Simulation summary

When a (11-20)-oriented NaInF4 surface [R-3m] (5.8 Å thick) is calculated with LDA, the ionization energy is 9.26 eV.
When a (100)-oriented Ga3PAs2 surface [I-4m2] (5.9 Å thick) is calculated with r2SCAN+D3(BJ), the ionization energy is 5.33 eV.
When a (110)-oriented monoclinic In2Ge2O7 surface (10.6 Å thick) is calculated with optB88-vdW, the ionization energy is 7.73 eV.
We ran PBE on a (0001)-oriented β-Ge3N4 surface (7.7 Å thick) and found that its ionization energy is 5.88 eV.
As measured, SiC (phase not stated) has an ionisation energy of 6.46 eV (p-type; sum of electron affinity and band gap). When a free-standing 2D crystal of SiC [P-6m2] (thickness of 2 layers) is calculated with HSE06@PBE (remark: doubtful), the ionization energy is 5.27 eV.
We ran r2SCAN on the (010) surface of In2Al2N3P [Cm] (7.0 Å film) and found that its ionization energy is 5.59 eV.
We ran r2SCAN+D3(BJ) on a free-standing 2D crystal of BiSb3Se2Te4 [Pm] (layer count 1) (remark: doubtful) and found that its ionization energy is 5.07 eV.
We ran PBEsol+SOC on a (110)-oriented MgTe surface [F-43m] (9.2 Å thick) and found that its ionization energy is 5.69 eV.